Q: What does GGA-PBEsol give for (Ca, F) co-doped anatase TiO$_2$ (1 Ca_Ti + 2 F_O in 8 f.u.) (energetically most favorable arrangement found, stress-free cell (P$\bar{4}$2m)) (remark: not checked against measurements)?
A: The lowest zone-center optical phonon (24-atom cell, no LO-TO splitting) is 62 cm-1 and the highest zone-center optical phonon (24-atom cell, no LO-TO splitting) is 833 cm-1.

Task: estimate the r2SCAN ΔSCF on r2SCAN+rVV10 geometries result for an O atom (in C5H13O2Si; bonded to C and Si, and to Hf of the surface; one of 2 alike) of the adsorbed product of the step O-H* + Si(nPr)(OMe)3 → O-Si(nPr)(OMe)2* + MeOH on hydroxylated monoclinic HfO2(-111), with 2.3 terminal OH and 2.3 bridging OH per nm² (coverage 0.76 per nm²) (remark: its lab check passed, but had no case like this; the product may have lower forms).
Answer: core-level O 1s binding energy (from the vacuum level of the adsorbate-free surface, calibrated to one measured line) 537.34 eV, core-level O 1s binding-energy shift (relative to the substrate's own line) 2.13 eV, initial-state part of the O 1s shift (relative to the substrate's own line) 1.12 eV and final-state (screening) part of the O 1s shift (relative to the substrate's own line) 1.01 eV

Task: estimate the HSE06-D3(BJ)//r2SCAN+rVV10 with a ωB97M-V cluster correction result for the etch step (*O)2SiF2 + CHF3(g) → (*O)SiF3 + *OCHF2 (CHF3 breaking the Si-O back bond) on F-terminated α-quartz SiO$_2$(0001) (9.7 F/nm²) (computational cell spanning 1.44 nm² in the surface plane) (remark: r2SCAN+rVV10 missed its lab check on barriers).
Answer: activation barrier (from the adsorbed state) 3.16 eV, transition-state energy (relative to the separated reactants) 3.00 eV, reverse barrier 1.68 eV and overall barrier (largest rise from any state to a later one) 3.16 eV

Q: What does r2SCAN-D4//ωB97X-D3(BJ) give for gaseous SnF4(PMe3) (name: tetrafluoro(trimethylphosphine)tin) (remark: not checked against measurements)?
A: The vertical ionization energy is 10.05 eV, the adiabatic ionization energy is 8.79 eV, the adiabatic electron affinity is 1.32 eV and the anion vertical detachment energy is 2.56 eV.

Task: estimate the ωB97M-V//ωB97X-D3(BJ) result for gaseous Mn(CO)3 (name: tricarbonylmanganese).
Answer: change in the cation's energy on relaxing from the neutral's geometry -0.52 eV

Q: What does r²SCAN give for Zr$_5$Pb$_3$Te (P6$_3$/mcm, No. 193) (structure optimized with r2SCAN)?
A: The product ρλ of resistivity and mean free path (constant mean free path, along a) is 55.4 ×10⁻¹⁶ Ω m², the product ρλ of resistivity and mean free path (constant mean free path, along c) is 30.9 ×10⁻¹⁶ Ω m² and the product ρλ of resistivity and mean free path (constant mean free path, from the conductivity's mean over directions) is 43.8 ×10⁻¹⁶ Ω m².

Q: What does transition-state theory on HSE06-D3(BJ)//r2SCAN+rVV10 with a ωB97M-V cluster correction give for the reaction SiH3(g) + H* → SiH4(g) (abstraction by a radical) at a surface Si atom at a step's edge on H-terminated Si(001)-(2×1) stepped surface whose SB step edges are not rebonded (cell cross-section 4.73 nm² parallel to the surface) (remark: r2SCAN+rVV10 missed its lab check on barriers; a barrierless path may exist)?
A: The log10 of the rate of crossing the barrier in s⁻¹ (from the gas at 1 Torr, per free site, 400 °C) is 4.4, the log10 of the rate of crossing the barrier in s⁻¹ (from the gas at 1 Torr, per free site, 600 °C) is 4.3, the log10 of the rate of crossing the barrier in s⁻¹ (from the gas at 1 Torr, per free site, 800 °C) is 4.2 and the log10 of the rate of crossing the barrier in s⁻¹ (from the gas at 1 Torr, per free site, 1000 °C) is 4.3.

Task: estimate the RPBE result for S substituting for Mo at the coincidence interface of tetragonal MoSi2(110) with Si-terminated 3C-SiC(111) (area per solute 0.71 nm², supercell with 4:9 surface cells, rotation angle 0.1°, in-plane strains in SiC of -2% and -2.3%) (remark: the same calculation in r2SCAN missed its lab check; an idealized interface, with no sites tried inside the SiC).
Answer: Rice-Wang change in the work of separation per solute atom (negative if embrittling) (solute on the MoSi2 fracture surface) -1.67 eV